Calculated properties

reaction SiHN(C(CH₃)(NCH(CH₃)₂))(CH(CH₃)₂)* → SiN(C(CH₃)(NCH(CH₃)₂))(CH(CH₃)₂)* + H* on Ni/Si-terminated NiSi(010) (axes b < a < c) by harmonic transition-state theory on RPBE//rev-vdW-DF2 (remark: the surface itself rearranges; may include a sideways shift of the top layer, which this method favours) -> log10 of the reverse rate constant in s⁻¹ at 300 °C, per site at unit coverages -4.4
hexagonal lanthana, diffusion of La-site Be via La vacancies, path: the lowest for long-range travel within one plane, charge -4 by DFT-r2SCAN (remark: the pair may not be bound; a rival form or path lies close; not checked against measurements) -> lowest principal value of the elastic dipole difference, saddle point minus orientation-averaged ground state (positive = expansive) 3.9 eV, intermediate principal value of the saddle-point elastic dipole tensor relative to the orientation-averaged ground state (positive = expansive) 6.1 eV, max. principal value of the migration dipole tensor, transition state minus orientational average of the ground state (> 0 for expansion) 21.9 eV
the aqueous cleavage of the Ga-N bond of GaF2(H2O)-NHGa(OH)2(H2O) (a cluster model of GaN) by HF, 3 further explicit waters, etchant at 1 mol/L, a path on which the metal first binds the new group by ωB97M-V/C-PCM//B3LYP-D4 (remark: this method missed its lab check; includes the metal's uptake of water; the metal may hold too few waters; forms with a further bridge, which can be much lower, were left out) -> G_rel of the reactant complex (RC) at 25 °C, with the infinitely separated reactants set to zero -5.3 kJ/mol, relative Gibbs energy of TS1 (Ga-F bond forming and H transfer, 25 °C, separated reactants taken as zero) 7.5 kJ/mol, G(intermediate) − G(separated reactants) at 25 °C (bond intact, new non-aqua ligand on the metal) -24.2 kJ/mol, G_rel of transition state 2 (H transfer and Ga–N bond rupture, 25 °C, zero at the isolated reactants) 22.2 kJ/mol, G(product complex) − G(separated reactants) at 25 °C -62.1 kJ/mol
amorphous In-Ga-Zn oxide (In:Ga:Zn = 2:1:2), Zn atom (neighbours O at 1.97, 1.98, 2.09 and 2.39 Å; H at 1.70 Å; nearest metal In at 3.07 Å; 1.7 Å from the defect) at interstitial H (charge -1; as H on metal; nearest metals Zn at 1.7 Å, Zn at 1.8 Å, In at 3.0 Å, Ga at 3.0 Å and In at 3.2 Å) by DFT-r2SCAN (remark: such values missed their lab check; a learned potential made the glass; usually not the lowest form at this charge) -> ⁶⁷Zn NMR quadrupolar coupling parameter C_Q 25.5 MHz, EFG asymmetry parameter η 0.66
threefold-coordinated Si atom bonded to two Si and one O, close to the HfSiO₄/Si(001) interface, 0.7 Å into the Si from interface 1, the upper (001) face of Si against HfSiO4, total charge 0, reaction: Si-H → bare Si + H in a nearby bond by DFT-r2SCAN (remark: one path at one site in one model; the same calculation in HSE06 missed its lab check) -> forward reaction barrier 2.81 eV, reverse barrier 0.84 eV, ΔE = E_final − E_initial 1.97 eV
hydrogen-terminated silicon (100)-(2×1) with singly capped dimer atoms and 0.8 × 10¹⁴ cm⁻² of iodine in place of hydrogen, recoil ejection of I from the surface, I knocked outward at 0° to the surface normal, no atom higher, 1 I-Si bond to the substrate, 1.18 nm² supercell at 0 K by DFT-r2SCAN (remark: Bader's method divides the host's own bonds unreliably) -> mean partial charge from Bader analysis on the silicon attached to it before momentum transfer 0.34 e
InAlP₂ in the P-4m2 structure with 12.5% Sn occupancy of the Al sublattice (1.4×10²¹ cm⁻³), ordered alloy, neutral dopants in a periodic supercell, undoped r2SCAN lattice parameters, without SOC by HSE06 on r²SCAN geometries (remark: not checked against measurements; its carriers are neither clearly free nor bound) -> Γ→Z conduction valley energy at fraction 0.21 relative to the conduction band edge (undoped host) 0.135 eV, change in the conduction valley energy at 0.21 of the Γ→Z path relative to the band edge due to doping -0.052 eV, height of the R conduction valley above the conduction band minimum, undoped host 0.323 eV, doping-induced change in the R conduction-valley energy relative to the CBM 0.046 eV
monoclinic ZrO2 (P21/c), Ge on Zr's site next to Si on Zr's site, in its lowest form at each charge by DFT-HSE06 (remark: not checked against measurements) -> (1+/0) charge transition level above the VBM 0.84 eV, d(E_T − E_V)/dp, +1/0 level -5 meV/GPa, pressure derivative of the (+1/0) level depth below the conduction-band minimum 1 meV/GPa